Cs2LiRh2ZnAs2Se2 (P-4m2) / r2SCAN / calculated density: 5.71 g/cm^3 / energy relative to the most stable decomposition products: 8 meV/atom / cohesive energy Ec: 3.60 eV per atom / density of states at the Fermi level: 0.16 per eV per atom
lithium palladium chromium oxide (LiPdCrO4) (Imma) / r2SCAN+U / calculated density: 4.83 g/cm^3 / energy relative to the most stable decomposition products: 211 meV/atom / density of states at the Fermi level: 0.21 per eV per atom
layered antiperovskite Na4OI2 / r2SCAN+rVV10 / calculated density: 3.58 g/cm^3 / energy relative to the most stable decomposition products: -6 meV/atom / cohesive energy Ec: 2.93 eV per atom
Mg2Mn(CN2)3 (C2/m) / r2SCAN / calculated density: 2.80 g/cm^3 / energy relative to the most stable decomposition products: 3 meV/atom / cohesive energy Ec: 5.45 eV per atom
YCo4Sn3Sb9 (R3) / r2SCAN / calculated density: 7.81 g/cm^3 / energy relative to the most stable decomposition products: 62 meV/atom / cohesive energy Ec: 3.47 eV per atom
Zr2N (I41/amd) / PBEsol / calculated density: 6.80 g/cm^3 / energy relative to the most stable decomposition products: -30 meV/atom / density of states at the Fermi level: 0.41 per eV per atom
Ge2Si (P42/ncm) / r2SCAN / calculated density: 4.25 g/cm^3 / energy relative to the most stable decomposition products: 51 meV/atom / cohesive energy Ec: 4.09 eV per atom
K6Ca4Mn10Sn3Sb7 (P4mm) / PBEsol / calculated density: 4.63 g/cm^3 / energy relative to the most stable decomposition products: 212 meV/atom / density of states at the Fermi level: 0.32 per eV per atom